Simulation summary

- low-density amorphous InGaZnO4 (5.53 g/cm³), Ga atom (neighbours O at 1.82, 1.82 and 1.87 Å; nearest metal In at 2.97 Å; 1.96 Å from the defect) with the most spin in its sphere at an O vacancy (charge +1; the missing O was bonded to 2 In and 1 Ga; nearest metals In at 2.0 Å, Ga at 2.0 Å, In at 2.7 Å, Ga at 2.9 Å and Zn at 3.3 Å): r2SCAN meta-GGA (remark: a learned potential made the glass; this form is never the stable one in HSE06) s-orbital spin population in the atom's PAW sphere 0.047 electrons, n_p↑ − n_p↓ within the atomic PAW sphere 0.075 electrons, atomic d spin population ρ_d within the PAW radius 0.013 electrons
- amorphous ternary oxide containing gallium and zinc in a mole ratio of 1 to 2, Zn atom (neighbours O at 1.93, 1.97 and 2.03 Å; nearest metal Zn at 2.78 Å; 1.8 Å from the defect) at an O vacancy (charge +1; the missing O was bonded to 4 Zn; nearest metals Zn at 1.8 Å, Zn at 2.2 Å, Zn at 2.2 Å, Zn at 2.5 Å and Zn at 3.3 Å): HSE06 on r2SCAN geometries (remark: a learned potential made the glass; it may ionize in a larger cell; this form is never the stable one in HSE06) s-orbital spin population in the atom's PAW sphere 0.047 electrons, n_p↑ − n_p↓ within the atomic PAW sphere 0.025 electrons, atomic d spin population ρ_d within the PAW radius 0.007 electrons